Computed values

DFT-r2SCAN predicts that SnO$_{5}$S(110) (C2/c, No. 15) has a VBM depth below vacuum of 8.0 eV.
DFT-r2SCAN gives the (001) surface plane of yttrium indium selenide (Y$_{4}$In$_{2}$Se$_{7}$) (P2$_{1}$/m, No. 11) a VBM depth below vacuum of 5.7 eV.
DFT-r2SCAN gives the (110) surface plane of potassium sodium gold oxide (KNa$_{2}$AuO$_{2}$) (Pnnm, No. 58) a VBM depth below vacuum of 2.4 eV.
DFT-r2SCAN gives the (011) surface plane of scandium aluminum titanium oxide (ScAlTiO$_{5}$) (Pnma, No. 62) a VBM depth below vacuum of 6.2 eV.
r2SCAN+rVV10 predicts that LuGeSe$_{3}$(100) (P2$_{1}$/c, No. 14) has a VBM depth below vacuum of 6.1 eV.
r2SCAN+U+rVV10 gives the (210) surface of LiCrF6 (Pna21) a VBM depth below vacuum of 9.0 eV.
DFT-r2SCAN gives the (0001) surface plane of gallium aluminum oxide (GaAlO$_{3}$) (R$\bar{3}$, No. 148) a VBM depth below vacuum of 6.8 eV.
DFT-r2SCAN predicts that the (001) surface plane of strontium aluminum nitride (Sr$_{3}$Al$_{2}$N$_{4}$) (Pnna, No. 52) has a VBM depth below vacuum of 2.3 eV.
DFT-r2SCAN predicts that ZnBaOS(010) (Cmcm, No. 63) has a VBM depth below vacuum of 5.8 eV.
r2SCAN+rVV10 predicts that the (111) surface plane of rubidium vanadium selenide (Rb$_{2}$VSe$_{3}$) (Fmmm, No. 69) has a VBM depth below vacuum of 4.1 eV.
r2SCAN+U predicts that Al$_{2}$NiGeO$_{6}$(10$\bar{1}$0) (P$\bar{3}$m1, No. 164) has a VBM depth below vacuum of 5.0 eV.
DFT-r2SCAN predicts that Ca$_{2}$LaReO$_{12}$P$_{2}$(100) (I4$_{1}$/amd, No. 141) has a VBM depth below vacuum of 6.8 eV.
DFT-r2SCAN predicts that the (110) surface of Si3CO4 (C2/c) has a VBM depth below vacuum of 7.8 eV.
DFT-r2SCAN predicts that the (310) surface plane of gallium sulfide (Ga$_{2}$S$_{3}$) (C222$_{1}$, No. 20) has a VBM depth below vacuum of 6.5 eV.
DFT-r2SCAN predicts that W$_{3}$TeS$_{5}$(100) (Pnma, No. 62) has a VBM depth below vacuum of 5.4 eV.
DFT-r2SCAN predicts that Al$_{2}$GaGeSiAs$_{3}$(11$\bar{2}$0) (R3m, No. 160) has a VBM depth below vacuum of 4.9 eV.
DFT-r2SCAN predicts that AlNaGeO$_{4}$(010) (Pna2$_{1}$, No. 33) has a VBM depth below vacuum of 5.7 eV.
Experiment gives Bi2Te3 (R-3m) an ionisation energy of 5.3 eV (photoemission threshold). r2SCAN+rVV10 predicts that the (0001) surface plane of bismuth telluride (Bi$_{2}$Te$_{3}$) (P$\bar{3}$c1, No. 165) has a VBM depth below vacuum of 5.5 eV.
r2SCAN+rVV10 predicts that the (110) surface of Tl3TaSe4 (I-43m) has a VBM depth below vacuum of 5.4 eV.
r2SCAN+U gives the (001) surface of LiCuO2 (P-4m2) a VBM depth below vacuum of 6.7 eV.
DFT-r2SCAN gives the (110) surface plane of zinc manganese scandium oxide (ZnMn$_{3}$Sc$_{8}$O$_{16}$) (P$\bar{4}$m2, No. 115) a VBM depth below vacuum of 4.1 eV.
DFT-r2SCAN predicts that the (010) surface plane of sodium platinum oxide (Na$_{3}$PtO$_{4}$) (P2/c, No. 13) has a VBM depth below vacuum of 3.6 eV.
r2SCAN+rVV10 predicts that the (100) surface plane of lead scandium selenide (PbSc$_{2}$Se$_{4}$) (Pnma, No. 62) has a VBM depth below vacuum of 5.3 eV.
DFT-r2SCAN gives the (100) surface plane of barium aluminum sulfide (Ba$_{2}$Al$_{2}$S$_{5}$) (C2/c, No. 15) a VBM depth below vacuum of 5.7 eV.
Experimentally, CuO (C2/c) has an ionisation energy of 5.34 eV (photoemission threshold). r2SCAN+U+rVV10 predicts that the (101) surface plane of copper oxide (CuO) (P4$_{2}$/mmc, No. 131) has a VBM depth below vacuum of 5.5 eV.
r2SCAN+rVV10 predicts that the (001) surface of K2NiF4-type Ca2GeO4 (I4/mmm) has a VBM depth below vacuum of 4.7 eV.
DFT-r2SCAN predicts that the (110) surface of CsBeVO4 (F-43m) has a VBM depth below vacuum of 6.7 eV.
r2SCAN+rVV10 gives the (011) surface plane of barium bismuth indium selenide (Ba$_{2}$BiInSe$_{5}$) (Pnma, No. 62) a VBM depth below vacuum of 4.9 eV.
r2SCAN+rVV10 gives the (100) surface of Mg3Te2Se (Cmc21) a VBM depth below vacuum of 6.3 eV.
DFT-r2SCAN predicts that the (110) surface of MgCd2BeS4 (C2221) has a VBM depth below vacuum of 6.6 eV.
r2SCAN+rVV10 predicts that Cd$_{3}$TeSe$_{2}$(11$\bar{2}$0) (P3m1, No. 156) has a VBM depth below vacuum of 5.7 eV.
r2SCAN+rVV10 predicts that the (010) surface plane of radium niobium oxide (Ra$_{2}$Nb$_{2}$O$_{7}$) (Cmc2$_{1}$, No. 36) has a VBM depth below vacuum of 6.7 eV.